Q: What does r2SCAN give for Sr2Pt4InGa3 (P-4m2)?
A: The mean Bader charge (Sr) is 1.45 e, the mean Bader charge (Pt) is -1.22 e, the mean Bader charge (In) is 0.54 e and the mean Bader charge (Ga) is 0.48 e.

Q: What does r2SCAN give for Ba3In2Sn4 (C2/m)?
A: The mean Bader charge (Ba) is 1.23 e, the mean Bader charge (In) is -0.10 e and the mean Bader charge (Sn) is -0.87 e.